crystal, space group, case, theory, surface energy [J/m2]
Zr₅O₂(112), "C2/c, monoclinic", -, r2SCAN, 1.8
Zr₅NbC₆(101̄), "C2/m, monoclinic", -, r2SCAN, 1.6
MgIn₂SnAs₄(103), "I4̄2m, tetragonal", -, r2SCAN+rVV10, 0.8
Tl5NdS4, C2/m, (100) surface, r2SCAN, 0.1